DFT results

Formula, Space group, System, Theory, Remark, Result
Zn2IrMg (100), I4/mmm, 7.6 Å film, DFT-r2SCAN, doubtful, average DOS within approximately ±0.2 eV of the Fermi level 0.488 states/eV per atom
Mn4NbP2 (100), P4_2/mnm, 6.7 Å film, DFT-r2SCAN, -, average DOS within approximately ±0.2 eV of the Fermi level 0.485 states/eV per atom; degree of spin polarisation around E_F -19.31 %; maximum site-projected spin moment 4.182 Bohr magnetons
Pd2LaCaAs2 (11-20), P-3m1, 8.6 Å film, DFT-r2SCAN, -, average DOS within approximately ±0.2 eV of the Fermi level 0.705 states/eV per atom
Cu2AgPd3, P-3m1, -, DFT-PBEsol, -, average DOS within approximately ±0.2 eV of the Fermi level 0.486 states/eV per atom; arithmetic mean of the Voigt and Reuss shear moduli 63.84 GPa; Young's modulus (Voigt–Reuss–Hill average) 170.9 GPa; c11 285.1 GPa; c12 124.5 GPa; c13 118.5 GPa
SnSc3O (100), P4/mbm, 9.2 Å film, optB86b-vdW, -, average DOS within approximately ±0.2 eV of the Fermi level 1.246 states/eV per atom
FeLuO3 orthoferrite (001), -, 10.1 Å film, optPBE-vdW, -, average DOS within approximately ±0.2 eV of the Fermi level 0.626 states/eV per atom; degree of spin polarisation around E_F -44.17 %; maximum site-projected spin moment 3.729 Bohr magnetons
TiHf4C2N3 (010), Immm, 9.0 Å film, r²SCAN+SOC, -, average DOS within approximately ±0.2 eV of the Fermi level 0.234 states/eV per atom
Al4Cu (10-11), R-3m, 7.3 Å film, HISS, doubtful, average DOS within approximately ±0.2 eV of the Fermi level 0.319 states/eV per atom
HfAuN, -, "(010) film, about 10 Å thick (on the ordered crystal's own axes), with Cu for the outermost Au", DFT-PBEsol, doubtful, average DOS within approximately ±0.2 eV of the Fermi level 0.347 states/eV per atom
D03 Fe3Ge (110), -, 6.0 Å film, DFT-r2SCAN, -, average DOS within approximately ±0.2 eV of the Fermi level 0.685 states/eV per atom; degree of spin polarisation around E_F -55.32 %; maximum site-projected spin moment 2.774 Bohr magnetons
Sn6CuAu2Ni3 (10-10), P-31m, 6.1 Å film, DFT-r2SCAN, -, average DOS within approximately ±0.2 eV of the Fermi level 0.506 states/eV per atom
RuNbGe (11-20), P-6m2, 4.2 Å film, HSE12, doubtful, average DOS within approximately ±0.2 eV of the Fermi level 0.604 states/eV per atom
NiRh2Mg (100), I-4m2, 3.7 Å film, DFT-PBEsol, -, average DOS within approximately ±0.2 eV of the Fermi level 1.588 states/eV per atom
Ta4Co5, -, "(100) film, about 12 Å thick ({110} on the underlying cubic axes), with Ni for the outermost Co", DFT-HSE06, -, average DOS within approximately ±0.2 eV of the Fermi level 0.697 states/eV per atom
ZnRh2Ge (110), Fm-3m, 4.2 Å film, HSE12s, -, average DOS within approximately ±0.2 eV of the Fermi level 0.426 states/eV per atom
La2Mg (001), Cmcm, 11.4 Å film, r²SCAN+SOC, "doubtful: the cells may differ in a second way, such as a distortion that only some of them made, so their differences needn't come from the stated change", average DOS within approximately ±0.2 eV of the Fermi level 1.127 states/eV per atom
TaRhCoZn, F-43m, "(110) surface, 4.2 Å film", DFT-r2SCAN, -, average DOS within approximately ±0.2 eV of the Fermi level 0.516 states/eV per atom; maximum site-projected spin moment 0.006 Bohr magnetons
YNbSi, I4/mmm, -, DFT-HSE06, -, average DOS within approximately ±0.2 eV of the Fermi level 0.820 states/eV per atom
RuCo2Ni2, C2/m, "(100) surface, 10.8 Å film", DFT-r2SCAN, -, average DOS within approximately ±0.2 eV of the Fermi level 1.032 states/eV per atom; degree of spin polarisation around E_F -52.59 %; maximum site-projected spin moment 2.014 Bohr magnetons
Au8Sb, -, "slab model of the (110) surface, about 13 Å thick", EV93, -, average DOS within approximately ±0.2 eV of the Fermi level 0.381 states/eV per atom
Pt2Co (100), I4/mmm, 5.4 Å film, DFT-HSE06, -, average DOS within approximately ±0.2 eV of the Fermi level 0.334 states/eV per atom; degree of spin polarisation around E_F 30.95 %; maximum site-projected spin moment 2.448 Bohr magnetons
PuCu2Si2, I4/mmm, "(100) surface, 5.9 Å film", DFT-HSE06, not the ground state, average DOS within approximately ±0.2 eV of the Fermi level 0.268 states/eV per atom; degree of spin polarisation around E_F -0.52 %; maximum site-projected spin moment 5.047 Bohr magnetons
Zr4YN4, I4/m, -, mBEEF, -, average DOS within approximately ±0.2 eV of the Fermi level 0.333 states/eV per atom
CoNiCu4, Cm, "(010) surface, 6.1 Å film", DFT-PBEsol, -, average DOS within approximately ±0.2 eV of the Fermi level 0.894 states/eV per atom; degree of spin polarisation around E_F -57.52 %; maximum site-projected spin moment 1.785 Bohr magnetons
Cu5Pt2Ge (100), Pbam, 10.5 Å film, HSEsol, -, average DOS within approximately ±0.2 eV of the Fermi level 0.229 states/eV per atom
Ni2V4P3 (010), Amm2, 10.5 Å film, DFT-PBEsol, -, average DOS within approximately ±0.2 eV of the Fermi level 0.902 states/eV per atom
Ga4Co2RuY, R-3m, -, DFT-HSE06, -, average DOS within approximately ±0.2 eV of the Fermi level 0.291 states/eV per atom
Hf5C4N, C2/m, -, DFT-HSE06, -, average DOS within approximately ±0.2 eV of the Fermi level 0.121 states/eV per atom
NiPtCo2 (100), I4/mmm, 3.6 Å film, DFT-PBEsol, doubtful, average DOS within approximately ±0.2 eV of the Fermi level 1.397 states/eV per atom
GaZnTiZr (100), I-4m2, 8.3 Å film, DFT-PBEsol, -, average DOS within approximately ±0.2 eV of the Fermi level 1.023 states/eV per atom
Zn2Pt3 (10-11), R-3m, 9.7 Å film, DFT-PBEsol, -, average DOS within approximately ±0.2 eV of the Fermi level 0.611 states/eV per atom
CuMgCa, P4/nmm, -, DFT (LDA), -, average DOS within approximately ±0.2 eV of the Fermi level 0.627 states/eV per atom